Calculated properties

| Compound | Symmetry | Case | Functional | Remark | Threshold H ion energy for any lasting displacement damage [eV] | Threshold He ion energy for any lasting displacement damage [eV] | Threshold B ion energy for any lasting displacement damage [eV] | Threshold F ion energy for any lasting displacement damage [eV] | Threshold Ar ion energy for any lasting displacement damage [eV] | Threshold As ion energy for any lasting displacement damage [eV] |
|---|---|---|---|---|---|---|---|---|---|---|
| AlN | P63mc | primary Al recoil, wurtzite structure, bonded to 4 N, 192-atom cell at 0 K, kicked along [-0.52 1 -0.48 0.13], 41° from pointing at a bonded neighbour, on a line that passes 0.4 Å from the Al atom 3.1 Å ahead | r2SCAN molecular dynamics | not checked against measurements; from the kinematics of one head-on collision with a free atom | 425 | 131 | 72.2 | 60.8 | 61.3 | 75.8 |
| GaN | P63mc | recoiling Ga atom, wurtzite structure, bonded to 4 N, 192-atom cell at 0 K, kicked about 3° off [000-1], 69° from pointing at a bonded neighbour, on a line that passes 0.2 Å from the N atom 3.2 Å ahead | r2SCAN molecular dynamics | not checked against measurements; from the kinematics of one head-on collision with a free atom | 874 | 239 | 106 | 72.9 | 53.0 | 49.2 |
| GaInO4Zn | - | primary O recoil, layered, Ga/Zn-ordered structure, axes b < a < c, bonded to 2 Ga and 2 Zn, 182-atom cell at 0 K, kicked along [0.39 -1 -0.17], 62° from pointing at a bonded neighbour, on a line that passes 0.5 Å from the O atom 4.2 Å ahead | r2SCAN molecular dynamics | this method missed its lab check in oxides; may be off, as a trajectory didn't conserve energy well; may depend on the k-points and the cell's size; from the kinematics of one head-on collision with a free atom | 61.4 | 21.4 | 14.2 | 13.8 | 16.8 | 23.6 |